Computed values

NiHfTe (P4/nmm) by PBE -> heat of formation -0.4 eV atom⁻¹